First-principles data

Calculations on Y4Rh2Zn in No. 123 with r²SCAN yield an unscreened plasma frequency of 3.99 eV, a Fermi-surface rms average of vF of 4.13 ×10⁵ m/s, a bulk resistivity × electron mean free path of 14.0 ×10⁻¹⁶ Ω m², a minimum plasma energy ħω_p of 3.75 eV, a highest plasma frequency ωp in any direction of 4.43 eV and a best-axis ρλ of 12.2 ×10⁻¹⁶ Ω m². Calculations on Fe3Co4Rh in P4/mmm with r²SCAN yield an unscreened plasma frequency of 5.96 eV, a Fermi-surface rms average of vF of 4.65 ×10⁵ m/s, a bulk resistivity × electron mean free path of 8.70 ×10⁻¹⁶ Ω m², a minimum plasma energy ħω_p of 5.88 eV, a highest plasma frequency ωp in any direction of 6.11 eV and a best-axis ρλ of 8.43 ×10⁻¹⁶ Ω m². With r²SCAN, we obtain for Ba3AgZn3 in No. 12 an unscreened plasma frequency of 2.38 eV, a Fermi-surface rms average of vF of 2.85 ×10⁵ m/s, a bulk resistivity × electron mean free path of 26.4 ×10⁻¹⁶ Ω m², a minimum plasma energy ħω_p of 1.69 eV, a highest plasma frequency ωp in any direction of 2.77 eV and a best-axis ρλ of 20.7 ×10⁻¹⁶ Ω m². Calculations on Ta4MnSi in No. 124 with r²SCAN yield an unscreened plasma frequency of 1.98 eV, a Fermi-surface rms average of vF of 1.80 ×10⁵ m/s, a bulk resistivity × electron mean free path of 24.6 ×10⁻¹⁶ Ω m², a minimum plasma energy ħω_p of 1.90 eV, a highest plasma frequency ωp in any direction of 2.13 eV and a best-axis ρλ of 24.2 ×10⁻¹⁶ Ω m². Calculations on MnPt5 in Cmmm with r²SCAN yield an unscreened plasma frequency of 5.37 eV, a Fermi-surface rms average of vF of 4.56 ×10⁵ m/s, a bulk resistivity × electron mean free path of 9.36 ×10⁻¹⁶ Ω m², a minimum plasma energy ħω_p of 4.56 eV, a highest plasma frequency ωp in any direction of 5.96 eV and a best-axis ρλ of 8.06 ×10⁻¹⁶ Ω m². With r²SCAN, we obtain for Ti4Cu2N in No. 227 an unscreened plasma frequency of 1.89 eV, a Fermi-surface rms average of vF of 1.81 ×10⁵ m/s, a bulk resistivity × electron mean free path of 26.6 ×10⁻¹⁶ Ω m² and a spin polarization of the current of 21 %. Calculations on Ti6Pt7Ga16 in No. 225 with r²SCAN yield an unscreened plasma frequency of 2.12 eV, a Fermi-surface rms average of vF of 2.79 ×10⁵ m/s and a bulk resistivity × electron mean free path of 35.2 ×10⁻¹⁶ Ω m². Calculations on Ho3In5 in No. 63 with r²SCAN yield an unscreened plasma frequency of 3.30 eV, a Fermi-surface rms average of vF of 4.90 ×10⁵ m/s, a bulk resistivity × electron mean free path of 23.7 ×10⁻¹⁶ Ω m², a minimum plasma energy ħω_p of 2.84 eV, a highest plasma frequency ωp in any direction of 3.56 eV and a best-axis ρλ of 20.8 ×10⁻¹⁶ Ω m².